We ran ωB97M-V//ωB97X-D3(BJ) on the insertion SiH3N(CH3)2(g) + SiCl2(g) → CH3N(CH3)SiH2SiHCl2(g) and found that its enthalpy change from reactants to products at 298 K is -128.2 kJ mol⁻¹, its ΔG_r at 1 bar and 100 °C is -63.0 kJ mol⁻¹, its ΔG_r at 1 bar and 200 °C is -44.5 kJ mol⁻¹, its ΔG_r at 1 bar and 300 °C is -26.1 kJ mol⁻¹ and its ΔG_r at 1 bar and 400 °C is -7.8 kJ mol⁻¹. We ran CCSD(T)//PBE0-D3(BJ) on the gas-phase reaction Cu(hfac)(vtms) + H2 → CuH(vtms) + Hhfac (hfac: hexafluoroacetylacetonato, vtms: vinyltrimethylsilane) (remark: not checked against measurements) and found that its reaction enthalpy change, ΔH_rxn (298 K) is 182.2 kJ mol⁻¹. When the gas-phase protolysis Mo(N(CH3)2)4 + CH3OH → Mo(N(CH3)2)3(CH3O) + HN(CH3)2 is calculated with ωB97M-V//ωB97X-D3(BJ) (remark: this method missed its lab check on transition metals' reaction enthalpies), the enthalpy change from reactants to products at 298 K is -17.4 kJ mol⁻¹, the ΔG_r at 1 bar and 100 °C is -27.5 kJ mol⁻¹, the ΔG_r at 1 bar and 200 °C is -30.1 kJ mol⁻¹, the ΔG_r at 1 bar and 300 °C is -32.6 kJ mol⁻¹ and the ΔG_r at 1 bar and 400 °C is -35.0 kJ mol⁻¹. We ran PBE0-D3(BJ) on the gas-phase reaction SbH2(nPr) → SbH3 + propene (remark: not checked against measurements) and found that its reaction enthalpy change, ΔH_rxn (298 K) is 101.4 kJ mol⁻¹ and its reaction entropy change at 298 K, 1 bar is 153 J/(mol K). When the HfCl3 + SiCl4 abstraction channel of the gas-phase HfCl4 + SiCl3 reaction is calculated with PBE0-D3(BJ)//ωB97X-D3(BJ) (remark: the same calculation in ωB97M-V missed its lab check on transition metals' reaction enthalpies; strong spin-orbit coupling is left out), the enthalpy change from reactants to products at 298 K is 48.0 kJ mol⁻¹. When the gas-phase reaction Ge(NiPr2)4 → Ge(NHiPr)(NiPr2)3 + propene is calculated with r2SCAN-D4//PBE0-D3(BJ) (remark: not checked against measurements), the reaction enthalpy change, ΔH_rxn (298 K) is 10.3 kJ mol⁻¹. When the gas-phase reaction Pb(OEt)4 → PbH(OEt)3 + MeCHO is calculated with ωB97M(2)//PBE0-D3(BJ) (remark: not checked against measurements), the reaction enthalpy change, ΔH_rxn (298 K) is 49.8 kJ mol⁻¹. When the gas-phase reaction Al(iPr-amd)(C2H5)2 → Al(C2H5)2 + iPr-amd (iPr-amd: N,N'-diisopropylacetamidinate) is calculated with CCSD(T)//PBE0-D3(BJ) (remark: not checked against measurements), the molar enthalpy of reaction at 298 K is 515.8 kJ mol⁻¹.